Simulation summary

crystal; functional; remark; valence offset (film less substrate) [eV]; conduction offset (film less substrate) [eV]
AlInAs2(001) (P-4m2) [zincblende (100)] grown on CdSe(100) (F-43m), fit 4; r2SCAN+rVV10; not checked against measurements; 0.33; 0.54
ZnGeN2(010) (Pna21) grown on Si3Ge(112) (P-4m2) [diamond structure (110)]; r2SCAN+rVV10 with HSE06 band edges; -; -1.89; 0.55
Al2O3(100) (C2/m) grown on NdSF(001) (P4/nmm); r2SCAN+rVV10 with HSE06 band edges; 4f levels left out; -0.81; 3.78
GaN(110) (F-43m) grown on GaBO3(10-11) (R-3c); r2SCAN+rVV10 with HSE06 band edges; -; 1.92; -1.38
AgAlSe2(110) (I-42d) grown on CdGeAs2(110) (I-42d), fit 3; DFT-HSE06; this method missed its lab check; -1.07; 0.79
PtO2(100) (Pnnm) grown on Ca4Bi2O(001) (I4/mmm); r2SCAN+rVV10 with HSE06 band edges; -; -1.45; -0.26
AgAlS2(103) (I-42d) grown on AgGaS2(103) (I-42d), fit 4; r2SCAN+rVV10 with dielectric-dependent hybrid r2SCAN band edges; not checked against measurements; -0.47; 0.69
Lu2O3(110) (Ia-3) grown on AlInAs2(112) (P-4m2) [zincblende (110)]; r2SCAN+rVV10 with HSE06 band edges; -; -2.24; 2.07